Simulation summary

r2SCAN predicts that Heusler NbRu2Al (+1.5% axial strain along [111] at fixed cross-section) has a mean distance to the nearest neighbour of 2.669 Å, a shortest distance from Al to its first shell of neighbours of 2.669 Å and a longest distance from Al to its first shell of neighbours of 2.706 Å.
r2SCAN predicts that Ba4SbP (space group P4/mmm) (on the lattice of Ba4AsP) has a mean distance to the nearest neighbour of 3.299 Å and a mean distance from the Sb site to its 8 nearest neighbours of 3.465 Å.
r2SCAN predicts that NbRu2Pt (space group P4/mmm, No. 123) ([100]–[001] shear strain: +2.25%) has a mean distance to the nearest neighbour of 2.714 Å, a shortest distance from Ru to its first shell of neighbours of 2.714 Å and a longest distance from Ru to its first shell of neighbours of 2.776 Å.
r2SCAN gives ScIn2N3 (space group Cmc21, No. 36) (at the lattice parameters of ScGa2N3) a mean distance to the nearest neighbour of 1.982 Å and a mean distance from the In site to its 4 nearest neighbours of 2.021 Å.
r2SCAN gives InBiO4 (space group Cmmm, No. 65) ((001)-plane biaxial strain: +1.5%, cell clamped out of plane) a mean distance to the nearest neighbour of 2.122 Å, a shortest distance from O to its first shell of neighbours of 2.088 Å and a longest distance from O to its first shell of neighbours of 2.220 Å.
PBEsol gives RbLi2As (space group R-3m) (on the lattice of RbLi2Sb) a mean distance to the nearest neighbour of 2.892 Å and a mean distance from the As site to its 6 nearest neighbours of 2.760 Å.
r2SCAN gives Y6P3TeS2 (space group C2/m, No. 12) ([100]–[010] shear strain: +3.38%) a mean distance to the nearest neighbour of 2.767 Å, a shortest distance from P to its first shell of neighbours of 2.706 Å and a longest distance from P to its first shell of neighbours of 2.854 Å.
r2SCAN gives ordered Sn0.6Ge0.2Si0.2 (space group R3m, No. 160) ([1-100]–[0001] shear strain: +5.4%) a mean distance to the nearest neighbour of 2.601 Å, a shortest distance from Si to its first shell of neighbours of 2.405 Å and a longest distance from Si to its first shell of neighbours of 2.670 Å.
r2SCAN predicts that TiZr5C3 (space group R3, No. 146) (at the lattice parameters of TiTa5C3) has a mean distance to the nearest neighbour of 2.140 Å and a mean distance from the Zr site to its 3 nearest neighbours of 2.209 Å.
r2SCAN gives BaCu4As2 (space group Cmmm, No. 65) ((100)-plane biaxial strain: +2.4%, cell clamped out of plane) a mean distance to the nearest neighbour of 2.578 Å, a shortest distance from Ba to its first shell of neighbours of 3.511 Å and a longest distance from Ba to its first shell of neighbours of 3.853 Å.
r2SCAN gives PbTa2O6 (space group C2/m, No. 12) (remark: doubtful: two programs disagree under PBEsol) a mean distance to the nearest neighbour of 1.951 Å and a lattice constant a of 10.00 Å.
r2SCAN predicts that ordered Si0.5Ge0.25Sn0.25 (space group Fmm2, No. 42) (+1.5% axial strain along [001] at fixed cross-section) has a mean distance to the nearest neighbour of 2.459 Å, a shortest distance from Ge to its first shell of neighbours of 2.438 Å and a longest distance from Ge to its first shell of neighbours of 2.607 Å.
r2SCAN predicts that InBNAs (space group R3m, No. 160) ([1-100]–[0001] shear strain: +3%) has a mean distance to the nearest neighbour of 1.836 Å, a shortest distance from In to its first shell of neighbours of 2.169 Å and a longest distance from In to its first shell of neighbours of 2.177 Å.
PBEsol gives Cr2Pt3 (space group I4/mmm, No. 139) (at the lattice parameters of V2Pt3) a mean distance to the nearest neighbour of 2.619 Å and a mean distance from the Cr site to its 12 nearest neighbours of 2.668 Å.
r2SCAN predicts that ordered InAs0.2Sb0.8 (space group I-4m2, No. 119) (at the lattice parameters of Ga5AsSb4) has a mean distance to the nearest neighbour of 2.605 Å and a mean distance from the In site to its 4 nearest neighbours of 2.618 Å.
r2SCAN gives Sr5MgS6 (space group C2/m, No. 12) (at the lattice parameters of Ca5MgS6) a mean distance to the nearest neighbour of 2.719 Å and a mean distance from the Sr site to its 6 nearest neighbours of 2.847 Å.